1. Nb₃TaAsP₃ (Cm, No. 8): r2SCAN mean distance from Nb to its 6 nearest neighbours 2.564 Å, mean distance from Ta to its 6 nearest neighbours 2.556 Å
2. NbNO (C2/m): r2SCAN mean distance from Nb to its 6 nearest neighbours 2.065 Å